Calculated properties

compound	space group	case	theory	remark	result
transition state for gas-phase oxidative addition of H2O to Ru(C6H6) to give RuH(C6H6)(OH)	-	singlet path	ωB97X-D3(BJ)	-	magnitude of the imaginary frequency 1169 cm-1; total Hirshfeld charge on the first reactant's atoms 0.14 e
diamond cubic Si	-	complex formed by a substitutional C atom and interstitial H, charge -1, C3v symmetry, local vibrational mode: the 2nd highest of 4, a bend or wag of H across its bond to C, 2-fold degenerate	r²SCAN	-	harmonic wavenumber 1001 cm-1; harmonic wavenumber (64-site cell, one k-point) 1014 cm-1; harmonic wavenumber (¹³C in place of ¹²C at the defect's C) 998 cm-1
amorphous Ga-Zn oxide (Ga:Zn = 1:1)	-	H atom (of a hydroxyl; nearest O at 0.975 and 1.88 Å; its O has Zn at 1.95 Å (which has 3 O), Zn at 1.98 Å (4 O), Zn at 2.26 Å (5 O)) at an O vacancy holding two H (charge +2; as one H on metal and a hydroxyl; the missing O was bonded to 2 Ga and 1 Zn; nearest metals Ga at 1.7 Å, Ga at 2.1 Å, Zn at 2.2 Å, Zn at 3.3 Å and Zn at 3.5 Å)	HSE06 on r2SCAN geometries	such values missed their lab check, which had only other elements; a learned potential made the glass	quadrupole coupling C_Q of ²H 0.260 MHz; field-gradient asymmetry η 0.03
adsorbate-free Cu(100) surface	-	ordered monolayer of the alkyne C20H38 (R-C≡CH → RCC* + ½ H2, R = octadecyl), 4.51 molecules per nm², 2 per cell	optB88-vdW on rev-vdW-DF2 geometries	this kind of calculation missed its lab check; such changes were mostly too negative; noisy by about 0.05 eV	change in work function on coating -1.66 eV
CH2C(O)CHC(CH2)O* → CH2C(O)CHC(CH)O* + H* on Rh(111) already carrying 3.0 × 10¹⁴ I adatoms/cm²	-	1.01 nm² cell	harmonic transition-state theory on RPBE//rev-vdW-DF2	-	log10 of the forward rate constant in s⁻¹ (200 °C) 5.7; log10 of the forward rate constant in s⁻¹ (300 °C) 7.2; log10 of the forward rate constant in s⁻¹ (400 °C) 8.2; log10 of the backward rate constant in s⁻¹ (300 °C, per site at unit coverages) 6.7
reaction Ru(CH3C(O)CHC(CH2)O)(acac)(CO)2* → Ru(acac)(CO)2* + CH3C(O)CHC(CH2)O* on Ru(10-15)	-	acac: acetylacetonate	r2SCAN+rVV10//rev-vdW-DF2	this method puts whole depositions too far uphill	reaction energy (each species adsorbed separately) -0.91 eV
InGaZnO4	P2/m	Al on Zn's site next to Li on Zn's site, with its cations ordered, in its lowest form at each charge	HSE06	not checked against measurements	relaxation volume (charge 0) -8.4 Å³; slope of the formation energy with tensile biaxial strain in the (001) plane (charge 0) 57 meV/%; slope of the formation energy with tensile strain under uniaxial stress along [100] (charge 0) 23 meV/%
rutile SnO2	#136	N incorporated on the O sublattice, neutral, 1 unpaired electron, 1e20 defects/cm³, 300 K, relaxation-time approximation	HSE06 (partly with r2SCAN force constants) + T-matrix and Boltzmann transport	the same calculation in r2SCAN missed its lab check; leaves out scattering by the defect's spin or reorientation	phonon frequency (below which 50% of the heat is carried) 3.0 THz; phonon mean free path (below which 50% of the heat is carried) 82 nm
gas-phase dissociative ionization e⁻ + GaMe2(OSiH3) → GaMe2⁺ + SiH3O + 2 e⁻	-	-	B2GP-PLYP-D3(BJ)//ωB97X-D3(BJ)	not checked against measurements	thermochemical threshold energy at 0 K 10.89 eV
clean, unfunctionalized surface of amorphous Al2O3	-	reaction Ru(EtCp)2 → Ru(EtCp)* + EtCp* (Ru(EtCp)2 = bis(ethylcyclopentadienyl)ruthenium), 1.11 nm² cell	HSE06-D3(BJ)//r2SCAN+rVV10	not checked against measurements; one patch of a glass that a learned potential made	reaction energy (from the separated reactants to the adsorbed products) 0.07 eV
Si–H bond cleavage in Si(OH)3-H by HF in aqueous solution	-	3 further explicit waters, etchant at 1 mol/L, associative path	ωB97M-V/SMD//B3LYP-D4	this method missed its lab check	gas-phase electronic part of the Gibbs energy barrier at 25 °C 47.5 kJ/mol; continuum solvation part of the Gibbs energy barrier at 25 °C -30.6 kJ/mol; zero-point part of the Gibbs energy barrier at 25 °C 5.5 kJ/mol; thermal enthalpy part of the Gibbs energy barrier at 25 °C -1.9 kJ/mol; entropic (-TΔS) part of the Gibbs energy barrier at 25 °C 51.5 kJ/mol
zinc-blende SiGe	-	Nb incorporated on the Si sublattice, an ordered alloy, net spin 1 μB at charge 0 and 2 μB at charge -1	DD-r2SCAN	from an extrapolated curve; such barriers missed their lab check, and real ones can be far lower	classical capture barrier from the configuration-coordinate curves (hole capture at charge -1) 1.17 eV
gas-phase reaction Hf(vinyl)(OMe)3 → Hf(OMe)3 + vinyl	-	-	a collision-limit estimate on PBE0-D3(BJ)	not checked against measurements	log10 of an upper bound on the high-pressure rate constant in s⁻¹ (200 °C) -17.3; log10 of an upper bound on the high-pressure rate constant in s⁻¹ (300 °C) -10.7; log10 of an upper bound on the high-pressure rate constant in s⁻¹ (400 °C) -6.0
gas-phase reaction Mo(EtCp)(CO)2(NO) + NH3 → Mo(NH2)(CO)2(NO) + EtCpH	-	-	ωB97M(2)//PBE0-D3(BJ)	not checked against measurements	reaction enthalpy at 298 K 235.5 kJ/mol
CHCCCHO adsorbed on Mo(110)	-	-	rev-vdW-DF2	this method missed its lab check	formation energy (against CH4(g), H2O(g) and H2(g)) 2.85 eV
isolated neutral Cs–Pb atom pair	-	lowest electronic state found, head-on collision, by centre-of-mass energy	scalar-relativistic PBE0	not checked against measurements; lacks spin-orbit coupling, which matters here	distance of closest approach (at 1 eV) 2.552 Å; distance of closest approach (at 3 eV) 2.319 Å; distance of closest approach (at 10 eV) 2.002 Å; distance of closest approach (at 30 eV) 1.685 Å; distance of closest approach (at 100 eV) 1.342 Å
Y dissolved interstitially in low-k organosilicate glass (SiCOH) with two CH3 groups for every three Si	-	charge +1, mean over cells' lowest sites	r²SCAN	the glass is a bond-switching model	Bader charge of Y 2.24 e; net spin moment 0 μB
bare Pnma-NiSi(010) (shortest cell edge along b)	-	C atom (bonded to O and Mo, and to Si and Ni of the surface) of intact adsorbed Mo(CO)6, coverage 0.89 per nm²	RPBE ΔSCF on r2SCAN+rVV10 geometries	its lab check passed, but had no case like this; the thin slab distorts; the surface is metastable, as it has a lower form; at best metastable, as a reacted form is lower; a bond of the surface opens	core-level C 1s binding energy (from the Fermi level, calibrated to one measured line) 284.11 eV
bixbyite-structure In2O3(111) fluorinated to 3.4 F per nm²	-	ligand transfer F* + Si(CH3)4 → CH3* + SiF(CH3)3, which hands CH3 to a top In atom (originally bonded to 3 O and 3 F), 1.78 nm² cell	r2SCAN+rVV10	-	Bader charge of the reacting F atom at the transition state -0.83 e; Bader charge of the reacting Si atom at the transition state 2.88 e; Bader charge of the reacting C atom at the transition state -0.41 e
GeSe2 in the amorphous state	-	reaction Se-Se + HF → Se-F + H-Se of one molecule with one Se-Se bond, at one 2.41 Å bond picked for a low transition state and for a low product, with the attacked Se bonded to 1 Ge and 1 Se, and the leaving Se to 1 Ge and 1 Se at an angle of 86° to the bond	transition-state theory on r2SCAN+rVV10	not checked against measurements; a learned potential made the glass; no tunnelling or back reaction	log10 of the prefactor in s⁻¹ (including the zero-point term, 900 °C) 11.4
amorphous InGaZnO_x (In/Ga/Zn molar ratio 2/2/1)	-	Ga atom (bonded to 4 O at 1.80 to 1.85 Å), defect-free, quenched sample 2	r²SCAN	such values missed their lab check; a learned potential made the glass	quadrupole coupling C_Q of ⁷¹Ga -15.1 MHz; field-gradient asymmetry η 0.89
gaseous tert-butanethiol (tBuSH)	-	S atom (bonded to H and C), isolated molecule	r2SCAN+rVV10	-	bond length S-H 1.34 Å; bond length S-C 1.85 Å
V-doped 2H-WS2 (P63/mmc) with 4.17% of W sites substituted (7.7×10²⁰ cm⁻³)	-	bulk layered crystal, periodic array of neutral dopants, at the undoped r2SCAN+rVV10 lattice	r2SCAN on r2SCAN+rVV10 geometries	not checked against measurements	change from spin-orbit coupling in the Fermi level's depth in the band (undoped host with as many holes in rigid bands) -0.001 eV
tetragonal (P42/nmc) HfO2 with Ce on 12.5% of the cation sites, the dopants occupying adjacent cation planes in turn, normal to the c axis of the polar phase	-	stress-free, Hf28Ce4O64 cell	r²SCAN	not checked against measurements; the tetragonal cell is distorted, and is tetragonal only on average	mean optical permittivity 5.06
beta-Si3N4	P63/m	Sn on Si's site, neutral, 1e20 defects/cm³, averaged over directions	HSE06 (partly with r2SCAN force constants) + T-matrix and Boltzmann transport	the same calculation in r2SCAN missed its lab check; may not be converged in the phonon mesh; this method makes the pure crystal's conductivity far too high; a defect's relative effect may be much too large	reduction of the lattice thermal conductivity at 300 K 66 %
reaction 2 Ru(chd)(CO)3(g) + 9 SiH2Cl2(g) → Ru2Si3(s) + 2 C6H6(g) + 6 SiHCl3(g) + 6 CO(g) + 8 H2(g)	-	chd: 1,3-cyclohexadiene	CCSD(T) with measured sublimation enthalpies and rev-vdW-DF2's formation energy of the solid	-	reaction enthalpy at 298 K -0.93 eV
gas-phase silylation Mo((CH3)3CN)2(N(CH3)2)2 + SiH4 → Mo((CH3)3CN)2(N(CH3)2)(SiH3) + HN(CH3)2	-	-	transition-state theory with Eckart tunneling on ωB97M-V//ωB97X-D3(BJ)	not checked against measurements	log10 of the reaction probability per collision (100 °C, high-pressure limit) -22.9; log10 of the reaction probability per collision (200 °C, high-pressure limit) -19.1; log10 of the reaction probability per collision (300 °C, high-pressure limit) -16.5; log10 of the reaction probability per collision (400 °C, high-pressure limit) -14.7
electron-impact cracking of SiBr2I gas to SiBrI⁺ + Br + 2e⁻	-	-	r2SCAN-D4//ωB97X-D3(BJ)	not checked against measurements	thermochemical threshold energy at 0 K 11.23 eV
heavily hafnium-doped In2O3 (Ia-3) with 6.25% indium-site substitution (1.9×10²¹ cm⁻³)	-	periodic array of neutral dopants, site beside 6 O, at the undoped r2SCAN lattice, site symmetry 2, no spin-orbit coupling	TASK on r2SCAN geometries	the same calculation in HSE06 missed its lab check; another form is close in energy, and other methods may prefer it	rise of the absorption edge (undoped host with as many electrons in rigid bands) 1.623 eV; optical effective mass (undoped host with as many electrons in rigid bands) 0.461 m_e; unscreened plasma energy (undoped host with as many electrons in rigid bands) 2.39 eV
HF on F/H-terminated GaN(10-10) (one F atop every surface Ga, one H atop every surface N)	-	coverage 1.01 per nm², intact	rev-vdW-DF2//r2SCAN+rVV10	not checked against measurements	adsorption energy (negative if bound) -0.50 eV
SiI_ads → I_ads + Si_ads step on the Si-terminated NiSi2(111) surface	-	-	RPBE//rev-vdW-DF2	the saddle is mainly another motion than the bond's breaking	activation barrier from the adsorbed reactant 0.38 eV
SiO2 on Si(110)	-	Si dangling bond (backed by three Si, a centre of the Pb family) with added F near the interface, 0.8 Å into the Si from interface 2	HSE06	one site in one model; shallow levels aren't counted; a lower structure may be missing	stable charge across the gap of Si 0.00 e